Simulation summary

r2SCANh run on ordered Cs1.5Rb0.25K0.25AuP (Cm) (remark: doubtful: it includes the strain energy of another functional's geometry) finished: energy of mixing ΔE_mix (reference states: Cs3KAu2P2 and Cs3RbAu2P2, both in space group Pm) = -0.229 meV atom⁻¹